Calculated properties

antiperovskite Ti3AlC / OFR2 / E_form -0.67 eV per atom